Calculated properties

According to RPBE, B substituting for Si at the Σ5 (310)[001] symmetric tilt grain boundary in fluorite CoSi2 (one solute atom per 0.89 nm²) (remark: not checked against measurements) has an energy of the solute at its most stable segregation site minus that on a substitutional site in bulk CoSi<sub>2</sub> of -1.59 eV.